When an O vacancy with added H near the interface of amorphous HfO2 on amorphous In3GaZn2O8 (0.1 Å into the amorphous HfO2 from interface 1) is calculated with DFT-r2SCAN (remark: one site in one model; the defect moves or rebonds away from this site; a lower structure may be missing; the passivant doesn't stay bonded at the defect; includes a wider rearrangement of the stack; not checked against measurements), the Eb (positive if bound) vs. interstitial H 5.6 Å into amorphous HfO2, EF at the valence band maximum of amorphous In3GaZn2O8 is 0.57 eV and the E_bind (> 0 if bound) relative to interstitial H 5.6 Å into amorphous HfO2, EF at CBM (a-In3GaZn2O8) is 0.57 eV.